Q: What does harmonic transition-state theory on optB88-vdW//rev-vdW-DF2 give for the reaction Ru(acac)* + H* → Ru* + Hacac* on Ru(0001) (Hacac: acetylacetone (enol), acac: acetylacetonate) (remark: the same calculation in rev-vdW-DF2 missed its lab check on barriers)?
A: The log10 of the forward rate constant in s⁻¹ at 200 °C, per site at unit coverages is -5.1, the log10 of the forward rate constant in s⁻¹ at 300 °C, per site at unit coverages is -1.9, the log10 of the forward rate constant in s⁻¹ at 400 °C, per site at unit coverages is 0.4 and the log10 k_b (s⁻¹ per site, unit coverages) at 300 °C is 4.8.

Task: estimate the harmonic transition-state theory on RPBE//rev-vdW-DF2 result for H2* → 2 H* on Rh(211) (remark: it probably has a faster way to split).
Answer: log₁₀ of the forward rate constant k_f (s⁻¹) at 200 °C 13.0, log₁₀ of the forward rate constant k_f (s⁻¹) at 300 °C 13.1, log₁₀ of the forward rate constant k_f (s⁻¹) at 400 °C 13.1, log10 k_b (s⁻¹ per site, unit coverages) at 300 °C 9.3 and common logarithm of the reaction probability per molecule striking the surface from the gas at 300 °C 0.0

Task: estimate the harmonic transition-state theory on optB88-vdW//rev-vdW-DF2 result for the dissociation of adsorbed AlHCl2 into adsorbed AlCl2 and H on Mo(110) (remark: the same calculation in rev-vdW-DF2 missed its lab check on barriers).
Answer: log₁₀ of the forward rate constant k_f (s⁻¹) at 200 °C 12.4, log₁₀ of the forward rate constant k_f (s⁻¹) at 300 °C 12.6, log₁₀ of the forward rate constant k_f (s⁻¹) at 400 °C 12.7, log10 k_b (s⁻¹ per site, unit coverages) at 300 °C 10.9 and common logarithm of the reaction probability per molecule striking the surface from the gas at 300 °C 0.0